DFT results

β-silicon nitride in P63/m, no. 176, carbon–hydrogen defect pair (C_N–H_i), on N bonded to 3 Si at 1.73 Å on average, magnetization 0 μB per cell at charge +2 and 1 μB per cell at charge +1, not the lowest-energy form at charge +1 by DD-r2SCAN (remark: one charge is never the lowest (negative U); the pair isn't bound at some charges) → generalized coordinate change ΔQ, charge states +2/+1 3.32 amu^½ Å, maximum ionic displacement between the +2 and +1 charge states 0.60 Å